According to optB88-vdW//rev-vdW-DF2, the reaction CH3CH2CHC* → CH3CHCHC* + H* on Al/Cu-terminated η2-CuAl(001) (axes b < c < a) (remark: the same calculation in rev-vdW-DF2 missed its lab check) has an activation barrier relative to the adsorbed reactant of 1.05 eV.

At the optB88-vdW//rev-vdW-DF2 level, CH₃ on Cp-precovered Rh(211) (1.7 Cp/nm²) (surface cell area 1.78 nm²) (remark: the same calculation in rev-vdW-DF2 missed its lab check on clean surfaces; the search may have missed a lower arrangement of the layer; the clean surface's cell may differ in width) shows an adsorption energy relative to that on the clean surface (positive = destabilized) of 0.04 eV.

According to PBEsol on r2SCAN geometries, Na diffusing by the vacancy mechanism in Ni₂Al₃ (P3̄m1) (occupying the Ni lattice site, associated with a missing Ni atom) (remark: not checked against measurements; an upper bound; activation energies built on it missed their lab check) has an Em in the (001) plane of 2.46 eV, an upper bound on the migration barrier for three-dimensional diffusion of 3.28 eV and a highest saddle-point energy for solute jumps, relative to the most stable solute–vacancy pair of 1.72 eV.

According to optB88-vdW//rev-vdW-DF2, atomic H adsorbed on Al-terminated θ-CuAl2(001) precovered with 1.1 iPr-amd per nm² (1.83 nm² cell, iPr-amd: N,N'-diisopropylacetamidinate) (remark: the same calculation in rev-vdW-DF2 missed its lab check on clean surfaces; the clean surface's cell may differ in width) has an adsorption energy relative to that on the clean surface (positive = destabilized) of -0.11 eV.

At the rev-vdW-DF2 level, the band of the twist of CH2 bonded to Al and C (mixed with the rock of CH3 bonded to C; one mode per cell) at the reacting site after the step O-H* + AlEt3 → O-AlEt2* + C2H6 on hydroxylated (1̄11)-oriented monoclinic HfO₂ surface with 2.3 × 10¹⁴ terminal and 2.3 × 10¹⁴ bridging OH per cm² (cell area 1.3 nm²) (remark: not checked against measurements; the product may have lower forms) shows an IR intensity per cell with the field normal to the surface of 0.4 km/mol.

According to RPBE on r2SCAN geometries, an Au interstitial defect (Auᵢ) in ZrSi₂ (Cmcm) (remark: not checked against measurements) has a solution energy of Au relative to bulk Au of 1.99 eV.

At the HISS level, a near-interface C vacancy at nitrided SiO₂ on the polar faces of 4H-SiC (3.2 Å into the 4H-SiC from interface 2, the C face, (000-1), of 4H-SiC against nitrided SiO2, at a site bonded to 4 Si, Fermi level at the VBM of 4H-SiC, against graphite) (remark: one site in one model; includes a wider rearrangement of the stack; involves a charge that breaks a bond of the interface's own; not checked against measurements) shows a formation energy (q = -1) of 6.62 eV and a formation energy (q = -2) of 10.20 eV.

At the DFT-r2SCAN level, RuSi (Pm3̄m) (uniaxial tension along [111] superimposed on a constant hydrostatic pressure of 8 GPa, other stress components relaxed, stress and strain relative to the hydrostatic state) shows a stiffness of the softest long-wavelength acoustic mode at a tensile strain of 5% of 92.6 GPa and a stiffness of the softest long-wavelength acoustic mode at a tensile strain of 7.5% of 83.6 GPa.